Computed values

We ran r2SCAN on Mo4Ti3 (space group #139) (-1.6% (001) biaxial strain) and found that its lattice strain Δd/d0 of the (001) planes is 1.422 %.
We ran r2SCAN on tetragonal CaTiO3 (space group I4/mcm) (-1.5% biaxial strain in the (001) plane) and found that its lattice strain Δd/d0 of the (001) planes is 0.991 %.